## SiSe2 (P21/c, #14), Nb at the Si position (NbSi) (site 2 of 2), 1/8 substitution
DFT (LDA) results
net μ_spin per cell: 0.997 μ_B
max. atomic spin moment ms: 0.614 μ_B

## (11-20)-oriented Co2HfP2 surface (P-3m1, #164), film thickness 12.7 Å
hybrid DFT (HSE06) results
computed electronic band gap: 0.0 eV

## B19 AuTi martensite
PBEsol+DMFT results
highest long-lived on-site d-electron moment in the paramagnetic (PM) phase: 0.584 μ_B
maximum instantaneous local moment of a d shell: 1.744 μ_B
quasiparticle mass renormalization: 1.627

## ordered In0.375Ga0.625P (Amm2, #38), neutral missing P atom (VP) (site 2 of 5), cell size N_atoms = 32
DFT (r2SCAN) results
average outward movement of the atoms coordinating the defect site: -0.126 angstrom
largest atomic shift in the host crystal: 0.539 angstrom

## Cu3NiSr2Si2 (P3m1, #156)
r2SCAN+rVV10 results
V/N: 19 Å³ per atom

## ilmenite NiTiO3 (R-3), Mo substituting for Ti, 1 in 8
AM05 results
remark: not the ground state; doubtful: it includes the strain energy of another functional's geometry
substitutional energy: 3.6 eV

## Y2SSeH2 (P-3m1, #164)
hybrid DFT (HSE06) results
computed lowest direct bandgap: 2.783 eV
mh* (harmonic average over directions): 0.249 m_0

## VB (Pnma, #62), neutral missing B atom (Va_B), 32-atom simulation cell, V-rich chemical potentials
hybrid DFT (HSE06) results
remark: doubtful: it includes the strain energy of another functional's geometry
formation energy: 1.7 eV

## (100)-oriented Al3CuRu2 surface (P4/nmm, #129), film thickness 10.6 Å
hybrid DFT (HSE06) results
remark: doubtful: it includes the strain energy of another functional's geometry
surface energy per unit area: 2.0 J/m^2

## Pt8Ba2As (Cm, #8), neutral missing Ba atom (VBa), cell size N_atoms = 33
DFT (r2SCAN) results
average outward movement of the atoms coordinating the defect site: -0.051 angstrom
largest atomic shift in the host crystal: 0.195 angstrom

## Pd
rMS-RPBEl results
electronic DOS in a window of about ±0.4 eV centered on the Fermi energy: 1.708 states/eV per atom

## Ba4Mg5La (P4/mmm), (110) surface, 5.9 Å film
hybrid DFT (HSE06) results
computed electronic band gap: 0.0 eV

## ScIrCoIn (F-43m)
DFT (r2SCAN) results
unit-cell parameter a: 6.312 angstrom

## CrB-type ScSi (Cmcm), W substituting for Sc, 1 in 14
DFT (r2SCAN) results
substitutional energy: 2.1 eV

## SnY4Te4 (C2/m, #12)
DFT (r2SCAN) results
minimum atomic pair distance r_min: 3.059 angstrom

## Al8Fe4Lu (I4/mmm, #139), neutral Al-on-Fe antisite (AlFe), pure-element reservoirs, 26-atom supercell
r2SCAN+rVV10 results
formation energy: 0.7 eV

## (11-20)-oriented MoTiC surface (R3m, #160), film thickness 4.5 Å
PBEsol+DMFT results
highest long-lived on-site d-electron moment in the paramagnetic (PM) phase: 0.255 μ_B
maximum instantaneous local moment of a d shell: 1.787 μ_B
quasiparticle mass renormalization: 1.230

## Ti4MnIr (P4/mmm), (101) surface, 11.5 Å film
DFT-PBEsol results
electronic DOS in a window of about ±0.2 eV centered on the Fermi energy: 1.112 states/eV per atom
max. atomic spin moment ms: 0.000 μ_B

## (100)-oriented AuAsO3 surface (C2/m, #12), film thickness 9.7 Å
HISS+SOC results
computed electronic band gap: 1.4 eV

## Al3Ga2IrSc3, (10-10) slab, ca. 12 Å thick, in the ordered crystal's own setting
DFT-PBEsol results
electronic DOS in a window of about ±0.2 eV centered on the Fermi energy: 0.672 states/eV per atom

## PbSnBeMgAs4 (I-4, #82)
DFT (r2SCAN) results
mh* (harmonic average over directions): 0.128 m_0
Hill shear modulus: 30.16 GPa
Young's modulus E in the Hill approximation: 76.88 GPa
C11: 80.53 GPa
C12: 44.77 GPa
C13: 42.63 GPa

## PtSr2NSb (P4/mmm, #123), neutral missing Sb atom (VSb), pure-element reservoirs, 30-atom supercell
hybrid DFT (HSE06) results
remark: doubtful: it includes the strain energy of another functional's geometry
formation energy: 1.2 eV

## WRh5 (Amm2), neutral Rh vacancy (site 5 of 5), 36-atom cell, W-rich
BEEF-vdW results
remark: doubtful: it includes the strain energy of another functional's geometry
formation energy: 1.8 eV

## Pd2NiGe4 (R-3m)
DFT-PBEsol results
minimum optical phonon frequency ω_min at the Γ point (imaginary modes negative): 59.65 cm-1

## Sn2AlBa3O9 (P-3m1, #164)
r2SCAN-L results
electronic DOS in a window of about ±0.4 eV centered on the Fermi energy: 0.593 states/eV per atom

## AgTi2 (I4/mmm, #139), Fe at the Ag position (FeAg), 1/9 substitution
PET-OMat-S (machine-learned potential) results
substitutional energy: 0.8 eV

## (101)-oriented ordered W0.5Mo0.5Pd2 surface (P4/mmm, #123), film thickness 10.6 Å
hybrid DFT (HSE06) results
E_vac − EF: 4.5 eV

## (101)-oriented NiPtTa4 surface (P4/mcc, #124), film thickness 7.8 Å
DFT (r2SCAN) results
average nearest-neighbor distance ⟨dNN⟩: 2.546 angstrom
height difference between the highest and lowest nuclei in the film: 6.321 angstrom
minimum atomic pair distance r_min: 2.410 angstrom

## SnAuAgSrSe4 (C2, #5)
DFT (LDA) results
computed electronic band gap: 0.5 eV

## Ni2Co2Fe (R3m, #160)
DFT-PBEsol results
total magnetic moment per atom: 1.4 μB per atom

## Ni14VGe (P4/mmm, #123)
r2SCAN-L results
electronic DOS in a window of about ±0.4 eV centered on the Fermi energy: 1.222 states/eV per atom
spin polarisation near the Fermi level: -45.19 %
max. atomic spin moment ms: 0.671 μ_B

## (110)-oriented CuMo surface (P4/mmm, #123), film thickness 9.1 Å
DFT (r2SCAN) results
surface energy per unit area: 2.6 J/m^2